Simulation summary

| Compound | Symmetry | System | Functional | Remark | Result |
|---|---|---|---|---|---|
| amorphous Si2N2O | - | reaction Si-O + H2 → Si-H + H-O of one molecule with one Si-O bond, at one 1.63 Å bond picked for a low transition state, with the attacked Si bonded to 3 O and 1 N, and the leaving O to 2 Si at an angle of 120° to the bond | PBE0-D3(BJ) on r2SCAN+rVV10 geometries | barely checked against measurements; a learned potential made the glass; probably about 0.2 eV too low, to judge by coupled cluster on molecules; the attacked bond doesn't fully break | transition-state energy (relative to the free gas and the empty glass) 1.52 eV; activation barrier (from the molecule's lowest state beside the bond) 1.66 eV |
| an isolated pair of neutral Ca and Au atoms | - | lowest electronic state found, relative to the separate atoms | scalar-relativistic r2SCAN | not checked against measurements | interaction energy (1.3 Å apart) 40.97 eV; interaction energy (1.4 Å apart) 26.17 eV; interaction energy (1.5 Å apart) 16.57 eV; interaction energy (1.6 Å apart) 10.11 eV; interaction energy (1.8 Å apart) 2.813 eV; interaction energy (2 Å apart) -0.579 eV |
| bare Mo(110) | - | MoCl5 adsorbed on a full inhibitor layer of thiophene (bound by thiophene → C4H4S*; 2.6 per nm²), less one molecule per cell,, 1.54 nm² cell | transition-state theory on rev-vdW-DF2//r2SCAN+rVV10 | not checked against measurements; with estimated vibrations | Arrhenius activation energy of molecular desorption (400 °C) 3.40 eV; log10 of the rate constant of molecular desorption in s⁻¹ (250 °C) -14.8; log10 of the rate constant of molecular desorption in s⁻¹ (400 °C) -7.4; log10 of the rate constant of molecular desorption in s⁻¹ (550 °C) -2.8 |
| In-Ga-Zn oxide (amorphous, 3:2:1 metal atomic ratio) | - | Ga atom (bonded to 4 O; 3.42 Å from the defect) at interstitial H (charge -1; as H on metal; nearest metals Zn at 1.8 Å, In at 1.9 Å, Ga at 2.9 Å, Zn at 3.1 Å and In at 3.1 Å) | DFT (r2SCAN) | such values missed their lab check; a learned potential made the glass; usually not the lowest form at this charge | quadrupole coupling C_Q of ⁷¹Ga -21.1 MHz; field-gradient asymmetry η 0.72 |
| gas-phase dissociative ionization e⁻ + Mo(NtBu)H2 → Mo(NtBu)H⁺ + H + 2 e⁻ | - | - | CCSD(T)//ωB97X-D3(BJ) | not checked against measurements; some of this molecule's thresholds have a large triples correction | thermochemical threshold energy at 0 K 9.27 eV |
| clean tungsten (110) surface | - | MoOCl4 adsorbed on a full inhibitor layer of butanal (bound by butanal → C4H7O* + ½ H2; 4.0 per nm²), less one molecule per cell,, 1.48 nm² cell | optB88-vdW//r2SCAN+rVV10 | not checked against measurements | molecular adsorption energy (negative if bound) -3.56 eV |
| wurtzite Al0.67Sc0.33N(0001) capacitor with short-circuited Mo(110) electrodes | - | 8 cation planes thick, ordered alloy with zigzag chains of the rarer cation, bcc Mo strained to fit the film, abrupt single-domain model, with 1 N added for each outermost cation at its top interface, polarized toward the top interface | r2SCAN+rVV10 | not checked against measurements | shift of the top interface's electron barrier from the stoichiometric interface's 0.63 eV |
| O on N's site in a stack of amorphous SiO2 between TiN(001) electrodes with 1.7 more O per nm² | - | 4.2 Å inside the electrode from interface 2, at a site bonded to 6 Ti, 8.6×10¹³ per cm² | DFT (PBEsol) | one site in one model | Bader charge of the O atom -1.40 e |
| Lu6Ni2Sn | Immm | r2SCAN structure, axes a < b < c | r2SCAN + spin-orbit coupling + Boltzmann transport with a constant relaxation time | the same calculation in r2SCAN missed its lab check on Hall coefficients for a constant mean free path | ordinary weak-field Hall coefficient at 295 K (negative if electron-like) (field along a) -1.76 ×10⁻¹⁰ m³/C; ordinary weak-field Hall coefficient at 295 K (negative if electron-like) (field along b) 4.76 ×10⁻¹⁰ m³/C; ordinary weak-field Hall coefficient at 295 K (negative if electron-like) (field along c) 11.3 ×10⁻¹⁰ m³/C; ordinary weak-field Hall coefficient at 295 K (negative if electron-like) (averaged over directions) 4.78 ×10⁻¹⁰ m³/C |
| an isolated pair of neutral Y and Ta atoms | - | lowest electronic state found, relative to the separate atoms | scalar-relativistic LDA | not checked against measurements | interaction energy (0.8 Å apart) 577.6 eV; interaction energy (0.9 Å apart) 352.7 eV; interaction energy (1 Å apart) 217.1 eV |
| tin-doped wurtzite ZnO (4.17% of the cation sites) with 4.17% compensating cation vacancies | - | stress-free, one quasi-random Zn44Sn2O48 cell | DFT (PBEsol) | not checked against measurements | lattice constant a 3.259 Å; lattice constant c 5.150 Å |
| GaN | - | complex formed by a Si substitutional on Ga and a H interstitial (Si_Ga–H_i), charge 0, Cs symmetry, local vibrational mode: the highest of 11, mainly a stretch of Si-H | RPBE at r2SCAN's lattice | - | harmonic wavenumber 1734 cm-1 |
| reactant complex of the gas-phase abstraction Al(CH3CH(CH3)O)(CH3)2 + CH3 → Al(CH3CH(CH2)O)(CH3)2 + CH4 | - | doublet | PBE0-D3(BJ)//ωB97X-D3(BJ) | not checked against measurements | enthalpy at 298 K relative to the separated reactants -27.5 kJ/mol |
| N_O defect in a Mo(110)/m-HfO2(010)/Mo(110) MIM structure with 5.6 additional O atoms per nm² | - | 7.3 Å from the electrode's outer plane at interface 1, in the monoclinic HfO2, at a site bonded to 3 Hf, 9.4×10¹³ per cm² | DFT (r2SCAN) | one site in one model; not checked against measurements | formation energy at the electrode's Fermi level (against N2 molecules and O2 molecules) 3.74 eV |
| copper–silver neutral-atom pair in isolation | - | lowest electronic state found, head-on collision, by centre-of-mass energy | scalar-relativistic ωB97M-V | not checked against measurements | distance of closest approach (at 1 eV) 1.848 Å; distance of closest approach (at 3 eV) 1.746 Å; distance of closest approach (at 10 eV) 1.564 Å; distance of closest approach (at 30 eV) 1.347 Å; distance of closest approach (at 100 eV) 1.084 Å; distance of closest approach (at 300 eV) 0.842 Å |
| antiparallel bilayer of BN sliding from Ab Ba to Ab Cb stacking | - | sites lettered from the bottom, anions in capitals | r2SCAN+rVV10 | not checked against measurements | interlayer binding energy (in Ab Ba stacking) 19.58 meV/Å²; sliding barrier (out of Ab Ba stacking) 5.71 meV per unit cell; sliding barrier per area (out of Ab Ba stacking) 1.056 meV/Å²; sliding barrier (out of Ab Cb stacking) 1.80 meV per unit cell; peak interlayer shear stress (out of Ab Ba stacking) 309 MPa |